Relaxed structures from a DFT study of these cases:
- Au on Si's site with added H near the interface of SiO2 on Si(001)
- Au on Si's site near the interface of SiO2 on Si(001)

They can include metastable forms and reference structures, such as a clean host or a free molecule. Learned potentials proposed many of the starting structures, and made any amorphous part.

A periodic cell (AuH6O86Si165, net moment 1 μB), relaxed in HSE06:
258
Lattice="12.1738 0 0 0 12.1738 0 -0.3008 0.1299 29.8115" pbc="T T T"
O 0.966 8.338 0.035
O 5.979 6.091 0.132
Si 9.367 11.27 0.133
O 3.818 1.388 0.248
Si 2.461 8.962 0.42
O 10.429 10.12 0.513
Si 2.267 0.932 0.564
Si 4.49 5.568 0.649
Si 5.297 1.926 0.716
Si 7.466 6.633 0.695
Si 11.725 7.692 0.656
Si 7.127 10.579 0.654
Si 11.907 3.923 0.763
Si 9.562 3.305 0.925
O 9.868 0.335 1.024
Si 2.324 10.992 1.7
Si 3.52 7.352 1.837
Si 6.117 0.088 1.945
Si 10.911 9.447 1.947
Si 1.119 2.446 1.967
Si 12.102 5.884 2.007
Si 7.209 8.604 1.955
Si 4.826 3.749 2.077
Si 8.416 4.985 2.062
Si 9.66 1.412 2.238
Si 0.52 10.428 3.182
Si 4.173 11.572 3.156
Si 2.923 3.158 3.322
Si 1.769 6.655 3.273
Si 5.326 8.023 3.253
Si 6.643 4.296 3.424
Si 10.249 5.572 3.407
Si 9.042 9.108 3.352
Si 7.804 0.701 3.451
Si 11.585 1.793 3.459
Si 3.546 1.236 4.563
Si 1.128 8.561 4.555
Si 4.747 9.819 4.635
Si 10.879 3.689 4.699
Si 2.367 4.931 4.731
Si 5.992 6.191 4.65
Si 8.44 10.978 4.685
Si 12.124 12.122 4.732
Si 7.204 2.495 4.8
Si 9.652 7.359 4.778
Si 1.78 0.628 6.014
Si 5.328 1.848 6.023
Si 0.52 4.319 6.049
Si 4.203 5.542 6.045
Si 11.524 7.989 6.029
Si 2.93 9.171 5.98
Si 6.584 10.387 6.014
Si 9.068 3.083 6.082
Si 7.798 6.748 6.068
Si 10.259 11.579 6.057
Si 5.98 0.039 7.382
Si 9.671 1.249 7.413
Si 1.141 2.467 7.365
Si 4.775 3.687 7.383
Si 8.434 4.912 7.412
Si -0.075 6.149 7.39
Si 3.565 7.365 7.379
Si 7.186 8.578 7.402
Si 10.874 9.777 7.419
Si 2.357 10.989 7.373
Si 7.815 0.655 8.736
Si 2.953 3.08 8.732
Si 6.606 4.273 8.749
Si 10.271 5.537 8.749
Si 1.751 6.738 8.741
Si 9.02 9.173 8.75
Si 0.527 10.434 8.743
Si 4.165 11.589 8.747
Si 11.5 1.887 8.754
Si 5.382 7.945 8.772
Si -0.074 0.082 10.122
Si 3.558 1.257 10.096
Si 7.237 2.474 10.12
Si 10.916 3.729 10.124
Si 2.371 4.901 10.094
Si 5.999 6.091 10.118
Si 9.594 7.331 10.095
Si 1.109 8.579 10.051
Si 4.771 9.775 10.109
Si 8.418 11.011 10.096
Si 5.395 1.848 11.445
Si 11.426 8.006 11.375
Si 2.917 9.136 11.424
Si 10.239 11.665 11.44
Si 1.744 0.691 11.496
Si 9.077 3.127 11.465
Si 0.592 4.342 11.506
Si 4.183 5.447 11.49
Si 7.812 6.682 11.508
Si 6.592 10.394 11.458
Si -0.01 6.278 12.726
Si 10.786 9.803 12.736
Si 9.683 1.323 12.821
Si 3.503 7.294 12.756
Si 7.132 8.532 12.779
Si 2.305 10.957 12.76
Si 5.991 12.221 12.82
Si 1.213 2.526 12.922
Si 4.821 3.622 12.869
Si 8.496 4.888 12.92
Si 7.827 0.753 14.148
Si 8.952 9.201 14.091
Si 0.456 10.321 14.071
Si 4.138 11.508 14.105
Si 11.507 1.921 14.21
Si 10.443 5.579 14.183
Si 5.302 7.915 14.165
Si 3.09 2.981 14.348
Si 6.617 4.218 14.276
Au 1.784 6.527 14.321
Si 9.713 7.434 15.416
Si 8.356 11.063 15.41
Si -0.116 12.153 15.416
Si 5.976 6.128 15.492
Si 0.963 8.519 15.498
Si 4.755 9.745 15.521
Si 3.599 1.026 15.617
Si 10.985 3.753 15.62
Si 7.17 2.385 15.75
Si 2.682 4.812 15.764
Si 7.945 6.599 16.625
Si 6.428 10.907 16.747
Si 10.254 11.441 16.716
Si 2.806 9.265 16.76
Si 1.775 12.208 16.801
Si 8.93 3.574 16.86
Si 11.218 8.492 16.894
Si 5.539 1.02 16.99
Si 0.755 4.289 16.964
O 8.323 5.079 17.092
Si 4.467 5.45 17.147
O 10.695 9.975 17.298
O 2.262 10.718 17.276
O 0.438 5.73 17.65
H 9.99 0.179 17.859
H 5.135 4.351 17.904
O 7.821 7.614 17.894
O 3.072 8.305 18.07
O 6.891 10.151 18.138
O 1.301 0.693 18.211
O 0.986 3.273 18.225
O 9.256 3.121 18.399
O 11.352 7.822 18.37
Si 4.178 7.258 18.653
Si 11.726 6.334 18.846
Si 7.025 8.679 18.8
O 10.382 5.471 19.012
O 5.527 8.106 18.971
Si 1.581 2.031 19.055
Si 4.6 1.31 19.202
O 3.193 2.159 19.234
Si 9.688 4.139 19.592
O 4.309 11.994 19.813
O 3.733 6.724 20.146
O 5.624 2.09 20.186
O 0.418 6.354 20.187
O 7.838 8.829 20.184
O 8.414 4.611 20.44
O 0.788 1.907 20.462
O 10.775 3.381 20.477
H 2.125 10.986 20.625
O 6.093 5.735 20.802
O 7.996 1.455 21.097
H 2.427 7.946 21.104
O 8.713 11.139 21.14
Si 3.458 11.377 21.075
O 10.583 0.854 21.154
Si 11.54 2.168 21.184
Si 4.721 6.353 21.396
Si 6.544 2.013 21.511
Si 7.279 4.91 21.522
Si 8.12 9.688 21.523
Si 9.106 0.429 21.668
Si 0.547 6.963 21.668
O 4.211 10.095 21.709
O 1.727 8.057 21.753
O 6.711 3.508 22.097
O 11.336 7.671 22.071
O 3.351 0.348 22.217
O 5.059 7.69 22.223
O 4.024 5.224 22.311
O 6.723 9.799 22.312
O 9.191 9.015 22.502
O 5.856 1.077 22.649
O 0.793 5.695 22.64
Si 5.239 9.248 22.604
O 11.778 2.642 22.711
O 7.784 5.804 22.774
Si 4.333 1.135 23.222
O 3.896 2.682 23.187
O 9.982 4.568 23.21
Si 10.385 8.237 23.226
O 9.031 0.524 23.284
Si 3.886 4.232 23.579
Si 11.014 3.503 23.846
Si 8.963 5.638 23.867
O 9.733 7.032 24.096
Si 1.086 5.312 24.17
O 11.259 9.155 24.238
O 4.999 9.42 24.203
O 2.47 4.519 24.282
O 11.297 0.237 24.487
Si 9.849 0.935 24.604
O 4.239 0.455 24.695
O 10.108 2.52 24.748
O -0.071 4.314 24.72
O 5.049 4.52 24.673
O 1.142 6.664 25.033
O 1.693 11.998 24.981
O 4.806 7.055 25.164
O 8.407 5.11 25.28
Si 5.435 8.509 25.473
O 7.057 8.504 25.639
Si 0.22 12.155 25.628
Si 11.174 9.374 25.848
Si 3.083 12.28 25.773
O 9.063 0.459 25.909
Si 4.95 5.611 25.864
O 9.588 9.418 26.13
O -0.246 10.744 26.311
Si 1.123 7.372 26.479
O 2.26 8.521 26.514
O 0.318 1.307 26.594
O 11.87 8.131 26.636
Si 8.072 9.273 26.647
O 2.909 1.394 26.747
O 6.287 5.731 26.747
O 3.301 11.008 26.74
Si 7.76 5.076 26.752
O 3.688 5.224 26.774
O 7.466 10.763 26.837
O 4.809 8.987 26.891
O 7.472 3.559 27.206
Si 8.287 12.107 27.201
Si 3.314 9.485 27.266
Si 1.561 1.927 27.476
O 1.754 3.547 27.637
O 1.398 6.202 27.585
O 7.285 1.048 27.779
Si 2.487 5.003 27.818
O 8.726 5.89 27.771
O 8.163 8.481 28.05
Si 7.291 2.526 28.425
O 9.328 11.739 28.38
Si 8.736 7.16 28.808
O 1.28 1.219 28.906
O 3.006 9.393 28.855
H -0.172 4.29 29.165
H 6.037 10.492 29.225
O 5.896 2.606 29.259
O 3.17 5.174 29.279
O 10.26 7.433 29.349
O 8.554 2.825 29.379

A periodic cell (AuH6O86Si165, charge -1), relaxed in HSE06:
258
Lattice="12.1738 0 0 0 12.1738 0 -0.3008 0.1299 29.8115" pbc="T T T"
O 0.972 8.331 0.029
O 5.985 6.082 0.128
Si 9.371 11.261 0.13
O 3.827 1.379 0.24
Si 2.466 8.954 0.419
O 10.437 10.118 0.511
Si 2.275 0.924 0.562
Si 5.304 1.917 0.716
Si 4.496 5.56 0.651
Si 7.47 6.624 0.699
Si 11.73 7.686 0.655
Si 7.132 10.569 0.654
Si 11.915 3.915 0.764
Si 9.57 3.3 0.926
O 9.868 0.335 1.009
Si 2.33 10.983 1.699
Si 3.526 7.344 1.837
Si 6.123 0.079 1.944
Si 10.917 9.44 1.946
Si 1.129 2.437 1.965
Si 12.108 5.878 2.005
Si 7.213 8.594 1.956
Si 4.832 3.74 2.077
Si 8.422 4.977 2.063
Si 9.667 1.403 2.234
Si 0.527 10.416 3.182
Si 4.18 11.561 3.156
Si 2.931 3.147 3.324
Si 1.775 6.645 3.274
Si 5.331 8.013 3.256
Si 7.813 0.691 3.448
Si 6.65 4.286 3.425
Si 10.257 5.562 3.408
Si 9.049 9.097 3.35
Si 11.595 1.779 3.453
Si 3.554 1.225 4.564
Si 1.134 8.551 4.558
Si 4.752 9.809 4.637
Si 10.89 3.675 4.692
Si 2.373 4.92 4.733
Si 5.998 6.18 4.653
Si 8.446 10.967 4.683
Si -0.044 12.109 4.731
Si 7.212 2.483 4.799
Si 9.66 7.35 4.779
Si 1.787 0.613 6.013
Si 5.336 1.834 6.024
Si 0.527 4.306 6.05
Si 4.209 5.528 6.049
Si 11.53 7.978 6.032
Si 2.936 9.159 5.984
Si 6.591 10.379 6.013
Si 9.083 3.067 6.074
Si 7.805 6.738 6.069
Si 10.265 11.563 6.056
Si 9.677 1.233 7.411
Si 1.145 2.45 7.363
Si 4.781 3.67 7.385
Si 8.452 4.895 7.4
Si -0.068 6.136 7.393
Si 3.572 7.353 7.383
Si 7.192 8.57 7.401
Si 10.881 9.766 7.423
Si 2.363 10.977 7.377
Si 5.985 12.201 7.389
Si 7.824 0.643 8.742
Si 2.955 3.06 8.733
Si 6.629 4.254 8.733
Si 1.757 6.723 8.745
Si 0.535 10.42 8.75
Si 11.503 1.871 8.753
Si 10.275 5.527 8.75
Si 5.391 7.936 8.771
Si 9.024 9.163 8.752
Si 4.171 11.571 8.754
Si -0.069 0.07 10.129
Si 3.555 1.237 10.104
Si 7.245 2.464 10.124
Si 10.924 3.713 10.119
Si 2.38 4.88 10.092
Si 6.028 6.07 10.091
Si 9.601 7.324 10.098
Si 1.118 8.566 10.059
Si 4.763 9.756 10.121
Si 8.425 10.999 10.105
Si 5.395 1.835 11.445
Si 4.228 5.429 11.442
Si 11.432 7.989 11.378
Si 2.929 9.084 11.445
Si 1.745 0.663 11.518
Si 9.084 3.124 11.47
Si 0.586 4.338 11.498
Si 7.817 6.675 11.505
Si 6.593 10.379 11.459
Si 10.249 11.65 11.453
Si 0.03 6.274 12.726
Si 3.478 7.187 12.743
Si 10.801 9.786 12.75
Si 9.69 1.32 12.825
Si 7.125 8.52 12.788
Si 2.289 10.91 12.78
Si 5.982 12.206 12.818
Si 1.213 2.524 12.922
Si 4.824 3.62 12.854
Si 8.511 4.892 12.929
Si 7.82 0.752 14.136
Si 5.27 7.899 14.134
Si 8.953 9.192 14.088
Si 0.445 10.293 14.128
Si 4.122 11.505 14.108
Si 11.508 1.927 14.225
Si 10.462 5.61 14.176
Si 3.084 3.03 14.346
Si 6.614 4.221 14.265
Au 1.763 6.663 14.335
Si 9.741 7.46 15.444
Si 8.339 11.059 15.393
Si -0.132 12.146 15.424
Si 5.976 6.139 15.479
Si 4.707 9.722 15.518
Si 3.583 1.056 15.593
Si 10.993 3.778 15.616
Si 0.898 8.512 15.619
Si 7.169 2.388 15.738
Si 2.667 4.896 15.724
Si 7.949 6.605 16.604
Si 6.399 10.891 16.717
Si 10.211 11.475 16.725
Si 1.768 0.072 16.797
Si 8.933 3.584 16.843
Si 2.749 9.31 16.803
Si 5.526 1.017 16.964
Si 0.763 4.354 16.956
Si 11.184 8.574 16.979
O 8.32 5.084 17.085
Si 4.449 5.487 17.131
O 2.329 10.804 17.335
O 10.585 10.029 17.403
O 0.388 5.782 17.645
H 9.925 0.272 17.814
H 5.1 4.396 17.917
O 7.801 7.61 17.886
O 3.068 8.367 18.125
O 6.875 10.152 18.12
O 1.266 0.769 18.182
O 1.025 3.361 18.241
O 9.252 3.127 18.389
O 11.288 7.86 18.445
Si 4.168 7.291 18.652
Si 7.019 8.685 18.786
Si 11.688 6.362 18.855
Si 1.584 2.086 19.041
O 10.352 5.488 19.033
O 5.526 8.114 19.006
Si 4.603 1.314 19.181
O 3.198 2.165 19.238
Si 9.67 4.142 19.584
O 4.319 12.004 19.818
O 3.723 6.728 20.143
O 5.631 2.092 20.171
O 0.399 6.345 20.19
O 7.847 8.842 20.166
O 8.394 4.593 20.442
O 0.788 1.945 20.452
O 10.754 3.389 20.481
H 2.128 10.987 20.614
O 6.083 5.734 20.806
O 8 1.464 21.102
H 2.416 7.935 21.083
O 8.716 11.148 21.139
Si 3.46 11.383 21.065
O 10.59 0.862 21.154
Si 11.54 2.184 21.173
Si 4.71 6.359 21.388
Si 6.539 2.013 21.5
Si 7.265 4.904 21.522
Si 8.123 9.693 21.506
Si 9.111 0.437 21.663
Si 0.544 6.956 21.663
O 1.728 8.046 21.745
O 4.21 10.104 21.713
O 6.693 3.505 22.103
O 11.338 7.666 22.081
O 3.339 0.347 22.217
O 5.053 7.691 22.224
O 4.017 5.23 22.312
O 6.727 9.797 22.301
O 9.193 9.021 22.492
O 5.85 1.071 22.636
O 0.794 5.691 22.641
Si 5.242 9.25 22.595
O 11.778 2.649 22.706
O 7.776 5.797 22.774
Si 4.33 1.133 23.211
O 3.895 2.681 23.187
O 9.985 4.575 23.213
Si 10.38 8.239 23.222
O 9.037 0.525 23.281
Si 3.885 4.233 23.574
Si 11.015 3.507 23.842
Si 8.957 5.639 23.864
O 9.719 7.039 24.094
Si 1.088 5.309 24.168
O 11.253 9.157 24.238
O 5.01 9.422 24.198
O 2.471 4.515 24.284
O 11.304 0.239 24.484
Si 9.855 0.936 24.599
O 4.241 0.454 24.689
O 10.112 2.522 24.746
O -0.069 4.314 24.722
O 5.049 4.52 24.669
O 1.146 6.662 25.032
O 1.697 11.994 24.979
O 4.809 7.055 25.161
O 8.408 5.109 25.28
Si 5.44 8.509 25.466
O 7.062 8.5 25.638
Si 0.224 12.154 25.626
Si 11.176 9.373 25.846
Si 3.088 12.277 25.768
O 9.072 0.456 25.906
Si 4.951 5.611 25.859
O 9.591 9.416 26.137
O -0.244 10.743 26.308
Si 1.128 7.37 26.477
O 2.265 8.52 26.511
O 0.324 1.306 26.592
O 11.875 8.13 26.633
Si 8.074 9.269 26.649
O 2.915 1.392 26.742
O 6.287 5.729 26.744
O 3.305 11.006 26.736
Si 7.761 5.075 26.751
O 3.69 5.225 26.77
O 7.469 10.762 26.831
O 4.814 8.986 26.885
O 7.473 3.558 27.206
Si 8.294 12.103 27.197
Si 3.319 9.482 27.264
Si 1.568 1.923 27.475
O 1.761 3.544 27.633
O 1.402 6.2 27.584
O 7.296 1.046 27.774
Si 2.492 5.001 27.817
O 8.727 5.891 27.768
O 8.162 8.478 28.052
Si 7.299 2.524 28.425
O 9.332 11.726 28.375
Si 8.738 7.157 28.811
O 1.289 1.212 28.902
O 3.011 9.388 28.851
H -0.167 4.281 29.164
H 6.046 10.482 29.223
O 5.904 2.599 29.258
O 3.176 5.169 29.276
O 10.265 7.43 29.344
O 8.564 2.825 29.374

A periodic cell (AuH6O86Si165, charge -2, net moment 1 μB), relaxed in HSE06:
258
Lattice="12.1738 0 0 0 12.1738 0 -0.3008 0.1299 29.8115" pbc="T T T"
O 0.97 8.332 0.027
O 5.984 6.081 0.126
Si 9.37 11.263 0.135
O 3.826 1.381 0.237
Si 2.465 8.955 0.422
O 10.44 10.124 0.514
Si 2.275 0.925 0.568
Si 5.302 1.919 0.721
Si 4.495 5.561 0.654
Si 7.467 6.625 0.703
Si 11.729 7.688 0.659
Si 7.13 10.57 0.66
Si 11.915 3.916 0.769
Si 9.569 3.303 0.931
O 9.864 0.344 1.003
Si 2.331 10.984 1.703
Si 3.525 7.345 1.84
Si 6.123 0.081 1.95
Si 1.129 2.438 1.97
Si 12.107 5.88 2.008
Si 7.212 8.594 1.96
Si 10.918 9.442 1.95
Si 4.831 3.741 2.08
Si 8.422 4.98 2.066
Si 9.666 1.405 2.238
Si 0.527 10.416 3.189
Si 4.18 11.562 3.163
Si 2.93 3.147 3.331
Si 1.774 6.646 3.279
Si 5.33 8.014 3.261
Si 6.649 4.289 3.427
Si 10.258 5.563 3.412
Si 9.049 9.095 3.352
Si 7.813 0.692 3.454
Si 11.594 1.778 3.458
Si 3.553 1.225 4.572
Si 1.134 8.551 4.565
Si 4.752 9.809 4.644
Si 10.89 3.675 4.698
Si 2.374 4.921 4.739
Si 5.997 6.182 4.659
Si 8.446 10.963 4.684
Si -0.043 12.11 4.739
Si 7.213 2.487 4.802
Si 9.661 7.349 4.784
Si 1.787 0.613 6.025
Si 5.338 1.841 6.028
Si 11.531 7.976 6.04
Si 2.936 9.159 5.992
Si 6.593 10.377 6.019
Si 9.081 3.069 6.081
Si 0.527 4.307 6.057
Si 4.209 5.532 6.057
Si 7.806 6.739 6.074
Si 10.264 11.556 6.057
Si 5.99 0.032 7.387
Si 9.674 1.226 7.406
Si 1.147 2.454 7.375
Si 4.781 3.675 7.395
Si 8.449 4.898 7.41
Si -0.066 6.135 7.403
Si 3.571 7.355 7.394
Si 7.196 8.569 7.41
Si 10.884 9.763 7.432
Si 2.363 10.975 7.39
Si 7.826 0.643 8.745
Si 11.496 1.858 8.747
Si 2.955 3.077 8.75
Si 6.625 4.263 8.746
Si 10.276 5.524 8.758
Si 1.757 6.724 8.76
Si 5.393 7.939 8.779
Si 9.03 9.155 8.763
Si 0.538 10.406 8.767
Si 4.179 11.582 8.753
Si -0.066 0.066 10.13
Si 3.556 1.244 10.105
Si 7.241 2.464 10.128
Si 10.916 3.694 10.111
Si 2.374 4.891 10.121
Si 6.01 6.075 10.111
Si 9.619 7.321 10.117
Si 1.124 8.557 10.09
Si 4.774 9.771 10.118
Si 8.436 11 10.107
Si 11.454 7.94 11.419
Si 2.958 9.099 11.446
Si 1.747 0.666 11.518
Si 5.389 1.849 11.453
Si 9.076 3.121 11.473
Si 0.558 4.316 11.492
Si 4.202 5.483 11.486
Si 7.817 6.676 11.504
Si 6.608 10.385 11.46
Si 10.262 11.637 11.461
Si 9.693 1.314 12.826
Si 0.023 6.196 12.77
Si 3.485 7.262 12.806
Si 7.171 8.535 12.791
Si 10.842 9.775 12.757
Si 2.309 10.922 12.773
Si 5.989 12.214 12.818
Si 1.203 2.518 12.918
Si 4.794 3.636 12.855
Si 8.474 4.882 12.934
Si 7.824 0.755 14.141
Si 5.319 7.93 14.116
Si 8.992 9.199 14.09
Si 0.481 10.306 14.131
Si 4.138 11.502 14.109
Si 11.505 1.926 14.229
Si 10.422 5.579 14.155
Si 3.068 3.016 14.344
Si 6.583 4.223 14.263
Au 1.759 6.653 14.343
Si 9.758 7.447 15.436
Si 8.355 11.063 15.397
Si -0.114 12.15 15.418
Si 5.973 6.155 15.473
Si 4.724 9.723 15.52
Si 3.592 1.058 15.581
Si 10.985 3.777 15.612
Si 0.963 8.536 15.607
Si 7.164 2.398 15.735
Si 2.623 4.869 15.7
Si 7.955 6.607 16.593
Si 6.409 10.894 16.715
Si 10.236 11.467 16.718
Si 1.785 0.086 16.796
Si 8.934 3.587 16.838
Si 2.76 9.349 16.815
Si 11.228 8.567 16.943
Si 5.531 1.02 16.956
Si 0.761 4.332 16.955
O 8.327 5.089 17.09
Si 4.415 5.496 17.095
O 10.604 10.014 17.381
O 2.391 10.852 17.372
O 0.389 5.769 17.638
H 9.957 0.254 17.82
H 5.093 4.434 17.904
O 7.811 7.612 17.881
O 3.078 8.403 18.144
O 6.873 10.152 18.126
O 1.257 0.786 18.175
O 0.992 3.373 18.282
O 9.25 3.133 18.392
O 11.312 7.862 18.425
Si 4.163 7.295 18.63
Si 11.698 6.364 18.839
Si 7.02 8.679 18.776
Si 1.575 2.091 19.045
O 10.358 5.497 19.047
O 5.534 8.097 19.006
Si 4.601 1.325 19.17
O 3.19 2.167 19.246
Si 9.674 4.148 19.579
O 4.332 12.017 19.827
O 3.722 6.728 20.131
O 5.625 2.106 20.17
O 0.406 6.351 20.182
O 7.844 8.838 20.165
O 0.787 1.93 20.465
O 10.749 3.387 20.486
O 8.401 4.596 20.451
H 2.134 10.993 20.603
O 6.085 5.736 20.807
O 7.992 1.464 21.104
H 2.412 7.942 21.069
O 8.709 11.147 21.146
Si 3.463 11.39 21.057
O 10.584 0.86 21.161
Si 11.537 2.181 21.171
Si 4.706 6.362 21.371
Si 6.532 2.02 21.495
Si 7.265 4.907 21.52
Si 8.119 9.688 21.5
Si 9.104 0.438 21.663
Si 0.547 6.957 21.653
O 4.211 10.111 21.712
O 1.74 8.036 21.752
O 6.694 3.508 22.107
O 11.345 7.673 22.08
O 3.332 0.345 22.221
O 5.046 7.69 22.22
O 4.014 5.233 22.302
O 6.727 9.79 22.306
O 9.192 9.019 22.489
O 5.844 1.078 22.634
O 0.785 5.691 22.638
Si 5.238 9.248 22.587
O 11.774 2.645 22.709
O 7.773 5.798 22.779
Si 4.323 1.136 23.207
O 3.885 2.684 23.187
O 9.983 4.575 23.217
Si 10.38 8.24 23.216
O 9.029 0.528 23.284
Si 3.883 4.238 23.563
Si 11.014 3.506 23.841
Si 8.956 5.641 23.863
O 9.722 7.04 24.092
Si 1.084 5.311 24.163
O 11.249 9.159 24.237
O 5.005 9.421 24.194
O 2.471 4.524 24.28
O 11.299 0.24 24.486
Si 9.85 0.938 24.599
O 4.237 0.459 24.688
O -0.069 4.312 24.721
O 5.046 4.522 24.662
O 10.111 2.523 24.75
O 1.14 6.664 25.03
O 1.692 11.995 24.98
O 4.803 7.056 25.162
O 8.409 5.113 25.283
Si 5.435 8.51 25.462
O 7.058 8.502 25.638
Si 0.22 12.155 25.628
Si 11.172 9.373 25.845
Si 3.085 12.279 25.766
O 9.071 0.457 25.909
Si 4.948 5.61 25.854
O 9.587 9.416 26.138
O -0.247 10.743 26.308
Si 1.125 7.37 26.475
O 2.261 8.52 26.508
O 0.321 1.305 26.596
O 11.872 8.131 26.631
Si 8.069 9.27 26.65
O 2.911 1.392 26.742
O 6.284 5.728 26.739
O 3.301 11.007 26.733
Si 7.759 5.077 26.752
O 3.688 5.221 26.767
O 7.466 10.764 26.829
O 4.81 8.989 26.882
O 7.472 3.56 27.207
Si 8.293 12.104 27.199
Si 3.315 9.483 27.263
Si 1.566 1.923 27.479
O 1.759 3.544 27.633
O 1.401 6.2 27.58
O 7.296 1.05 27.775
Si 2.491 5 27.817
O 8.723 5.895 27.769
O 8.158 8.48 28.052
Si 7.299 2.526 28.429
O 9.329 11.723 28.376
Si 8.734 7.16 28.816
O 3.007 9.389 28.849
O 1.289 1.211 28.905
H -0.17 4.279 29.167
H 6.049 10.486 29.225
O 5.903 2.599 29.259
O 3.176 5.172 29.274
O 10.262 7.435 29.344
O 8.564 2.829 29.375
